Calculated properties

Q: What does DFT-PBE give for Al2 Ga2 In1 N6 Sc1 (Cm)?
A: The volumetric mass density is 4.859 g/cm3, the avg. NN distance r_NN is 1.956 angstrom, the a is 12.11 angstrom, the b-axis lattice constant is 3.283 angstrom, the unit-cell parameter c is 7.748 angstrom and the lattice angle β of the conventional cell is 104.1 °.

Q: What does DFT-r2SCAN give for ordered Si0.125Ge0.875 (P-43m)?
A: The volumetric mass density is 4.943 g/cm3, the avg. NN distance r_NN is 2.433 angstrom, the a is 5.649 angstrom, the mean interatomic distance between silicon and its 4 nearest neighbouring atoms is 2.420 angstrom and the mean interatomic distance between germanium and its 4 nearest neighbouring atoms is 2.450 angstrom.

Task: estimate the DFT (LDA) result for C2 Ga1 Pb1 Y6 (P4/mmm).
Answer: volumetric mass density 6.321 g/cm3, avg. NN distance r_NN 2.586 angstrom, a 4.786 angstrom, unit-cell parameter c 9.569 angstrom and mean interatomic distance between carbon and its 6 nearest neighbouring atoms 2.394 angstrom

Task: estimate the DFT-PBE result for ordered Hf0.5Zr0.5VH4 (R-3m).
Answer: volumetric mass density 6.767 g/cm3, avg. NN distance r_NN 1.891 angstrom, a 3.194 angstrom, unit-cell parameter c 31.64 angstrom, mean interatomic distance between zirconium and its 8 nearest neighbouring atoms 2.047 angstrom and mean interatomic distance between hafnium and its 8 nearest neighbouring atoms 2.014 angstrom

Q: What does DFT-r2SCAN give for YNb5VSn6 (Cmm2)?
A: The volumetric mass density is 8.049 g/cm3, the avg. NN distance r_NN is 2.897 angstrom, the a is 5.758 angstrom, the b-axis lattice constant is 9.908 angstrom, the unit-cell parameter c is 9.521 angstrom and the mean interatomic distance between niobium and its 10 nearest neighbouring atoms is 2.906 angstrom.

Q: What does DFT-PBEsol give for Cd2 Hg3 Mg1 O6 (Cm)?
A: The volumetric mass density is 8.171 g/cm3, the avg. NN distance r_NN is 2.127 angstrom, the a is 12.94 angstrom, the b-axis lattice constant is 3.553 angstrom, the unit-cell parameter c is 8.572 angstrom and the lattice angle β of the conventional cell is 102.4 °.

Task: estimate the PBE+D3(BJ) result for ordered ReMoS2.5Se1.5 (Pm).
Answer: volumetric mass density 7.440 g/cm3, avg. NN distance r_NN 2.419 angstrom, a 5.493 angstrom, b-axis lattice constant 3.154 angstrom, unit-cell parameter c 12.38 angstrom and lattice angle β of the conventional cell 90.27 °

Q: What does DFT-PBEsol give for C6 Mo3 Nb2 Zr1 (P2/m)?
A: The volumetric mass density is 8.148 g/cm3, the avg. NN distance r_NN is 2.177 angstrom, the a is 5.418 angstrom, the b-axis lattice constant is 3.121 angstrom, the unit-cell parameter c is 7.675 angstrom and the lattice angle β of the conventional cell is 90.25 °.

Task: estimate the DFT-PBE result for wolframite-type scandium niobate.
Answer: volumetric mass density 4.689 g/cm3, avg. NN distance r_NN 1.952 angstrom, a 4.846 angstrom, b-axis lattice constant 5.754 angstrom, unit-cell parameter c 5.129 angstrom and lattice angle β of the conventional cell 91.05 °

Q: What does DFT-PBEsol give for Al4BAs5 (Imm2)?
A: The volumetric mass density is 3.923 g/cm3, the avg. NN distance r_NN is 2.310 angstrom, the a is 3.866 angstrom, the b-axis lattice constant is 19.53 angstrom, the unit-cell parameter c is 5.533 angstrom and the average As nearest-neighbor distance is 2.255 angstrom.

Q: What does DFT-r2SCAN give for ordered Hf0.25Zr0.25Ti0.5O2 (Pmmm)?
A: The volumetric mass density is 5.886 g/cm3, the avg. NN distance r_NN is 2.003 angstrom, the a is 3.111 angstrom, the b-axis lattice constant is 6.673 angstrom, the unit-cell parameter c is 6.706 angstrom and the mean interatomic distance between zirconium and its 6 nearest neighbouring atoms is 2.066 angstrom.

Task: estimate the DFT-PBEsol result for Al1 Ga1 Sc1 (Imma).
Answer: volumetric mass density 4.555 g/cm3, avg. NN distance r_NN 2.773 angstrom, a 5.251 angstrom, b-axis lattice constant 5.299 angstrom, unit-cell parameter c 7.423 angstrom and mean interatomic distance between aluminum and its 6 nearest neighbouring atoms 2.629 angstrom

Q: What does DFT-PBE give for akimotoite (MgSiO3) (R-3)?
A: The volumetric mass density is 3.686 g/cm3, the avg. NN distance r_NN is 1.829 angstrom, the a is 4.782 angstrom, the unit-cell parameter c is 13.70 angstrom and the mean interatomic distance between magnesium and its 3 nearest neighbouring atoms is 2.010 angstrom.
In the lab, it shows a density of 3.81 g/cm³ (ilmenite) and a = 4.728, c = 13.559 Å (ilmenite type).

Task: estimate the DFT-PBEsol result for C5 Si3 (P-43m).
Answer: volumetric mass density 3.280 g/cm3, avg. NN distance r_NN 1.734 angstrom, a 4.181 angstrom, mean interatomic distance between silicon and its 4 nearest neighbouring atoms 1.869 angstrom and mean interatomic distance between carbon and its 4 nearest neighbouring atoms 1.782 angstrom

Task: estimate the DFT-PBE result for O6 Ti1 Y3 (R3).
Answer: volumetric mass density 5.036 g/cm3, avg. NN distance r_NN 2.135 angstrom, a 5.658 angstrom, unit-cell parameter c 14.65 angstrom, mean interatomic distance between yttrium and its 6 nearest neighbouring atoms 2.291 angstrom and mean interatomic distance between titanium and its 6 nearest neighbouring atoms 2.100 angstrom

Q: What does DFT-PBE give for vacancy-ordered double perovskite Rb2SnBr6 (Fm-3m)?
A: The volumetric mass density is 3.835 g/cm3, the avg. NN distance r_NN is 2.927 angstrom, the a is 11.00 angstrom and the average Br nearest-neighbor distance is 2.651 angstrom.
In experiments on Rb2SnBr6 (Fm-3m), a = 10.6 Å (J1_1 (K2PtCl6 type), diffraction).